YGaF6 (space group C2/m) / r²SCAN+rVV10 (remark: elastically unstable) / density: 4.51 g/cm³
orthorhombic AlGa6Mg2 (space group Amm2) / r2SCAN / density: 5.00 g/cm³